compound	system	method	remark	molecular penetration barrier of the covering layer, gas-phase reference [eV]
H₂ adsorbed on Mo(321) with an F precoverage of 10.8 nm⁻²	slab area 1.11 × 10⁻¹⁴ cm² per cell	r2SCAN+rVV10//rev-vdW-DF2	a rough estimate, and no saddle	0.34